Computed values

Crystal & Method & Remark & Result \\
\hline
Sn(100)/Pt$_3$Si(11$\bar{1}$) stack & r²SCAN+rVV10 & - & W$_{sep}$ 2.33 J m-2; minimum distance across the interface d$_{min}$ 2.65 angstrom; contact potential difference Φ(Sn) − Φ(Pt$_3$Si) -1.24 eV \\
Be(0001)/BaAg$_2$(011) stack & r²SCAN+rVV10 & - & W$_{sep}$ 1.76 J m-2; minimum distance across the interface d$_{min}$ 2.28 angstrom; contact potential difference Φ(Be) − Φ(BaAg$_2$) 3.12 eV \\
Pnna GeAsSe(001) on 4H SiC(11-20) & r²SCAN+rVV10 & - & W$_{sep}$ 1.02 J m-2; minimum distance across the interface d$_{min}$ 2.07 angstrom; potential step due to the interface dipole -0.599 eV \\
Pt(111)/La$_4$Ti$_3$O$_{12}$(0001) stack & r²SCAN+rVV10 & this method failed a lab check: work of separation & W$_{sep}$ 1.11 J m-2 \\
Im-3m Ta(100) on C2221 Y3TaO7(010) & r²SCAN+rVV10 & this method failed a lab check: work of separation & W$_{sep}$ 1.35 J m-2 \\
Fm-3m Na2O(111) on I41/amd TiO2(101) & r²SCAN+rVV10 & - & W$_{sep}$ 1.00 J m-2; minimum distance across the interface d$_{min}$ 1.73 angstrom; potential step due to the interface dipole -2.38 eV \\
Fm-3m Al(111) on P-3m1 ZrS2(0001) & r²SCAN+rVV10 & this method failed a lab check: work of separation & W$_{sep}$ 0.594 J m-2 \\
IrGe(001)/AlGaAs$_2$(001) [zincblende (100)] stack & r²SCAN+rVV10 & this method failed a lab check: work of separation & W$_{sep}$ 1.69 J m-2 \\
4H SiC(0001)A/LiRhO$_2$(0001) stack & r²SCAN+rVV10 & - & W$_{sep}$ 3.09 J m-2; minimum distance across the interface d$_{min}$ 1.79 angstrom; potential step due to the interface dipole 3.12 eV \\
Sr$_3$SiO$_5$(110)/Si$_2$N$_2$O(110) stack & r²SCAN+rVV10 & - & W$_{sep}$ 1.87 J m-2; minimum distance across the interface d$_{min}$ 1.60 angstrom; potential step due to the interface dipole -2.75 eV \\
KLuS$_2$(0001)/WSe$_2$(0001) stack & r²SCAN+rVV10 & - & W$_{sep}$ 0.281 J m-2; minimum distance across the interface d$_{min}$ 3.27 angstrom; potential step due to the interface dipole -2.54 eV \\
LaPd$_3$(100)/CaTi$_2$O$_4$(001) stack, coincidence cell 2 & r²SCAN+rVV10 & - & W$_{sep}$ 2.05 J m-2; minimum distance across the interface d$_{min}$ 2.71 angstrom; contact potential difference Φ(LaPd$_3$) − Φ(CaTi$_2$O$_4$) 2.09 eV \\